First-principles data

r²SCAN predicts that tetragonal I1 Pd5 Zn1 (P4/mmm, No. 123) (face: (0 0 1)) has an average surface energy of the equilibrium crystal shape of 0.70 J/m2, a percentage of total facet area from the dominant form in the equilibrium morphology of 45 %, a flatness of the Wulff polyhedron of 2.01, a crystal elongation from the Wulff construction of 1, a Wulff crystal sphericity of 0.85 and a formation energy of a 5 nm nanoparticle of -0.057 eV atom⁻¹.
r2SCAN+rVV10 gives CsRbBa3PtHfTa2O13 (Cmcm) an average surface energy of the equilibrium crystal shape of 0.50 J/m2, a percentage of total facet area from the dominant form in the equilibrium morphology of 74 %, a flatness of the Wulff polyhedron of 5.32, a crystal elongation from the Wulff construction of 1.01, a Wulff crystal sphericity of 0.59 and a formation energy of a 5 nm nanoparticle of -2.815 eV atom⁻¹.
r2SCAN+rVV10 predicts that Ta2O5 (Imma) has an average surface energy of the equilibrium crystal shape of 0.83 J/m2, a percentage of total facet area from the dominant form in the equilibrium morphology of 24 %, a flatness of the Wulff polyhedron of 1.36, a crystal elongation from the Wulff construction of 1.15, a Wulff crystal sphericity of 0.92 and a formation energy of a 5 nm nanoparticle of -2.930 eV atom⁻¹.
r2SCAN+D4 predicts that monoclinic Mo3 Nb2 Te10 (C2/m, No. 12) has an average surface energy of the equilibrium crystal shape of 0.33 J/m2, a percentage of total facet area from the dominant form in the equilibrium morphology of 57 %, a flatness of the Wulff polyhedron of 3.36, a crystal elongation from the Wulff construction of 1.01, a Wulff crystal sphericity of 0.73 and a formation energy of a 5 nm nanoparticle of -0.288 eV atom⁻¹.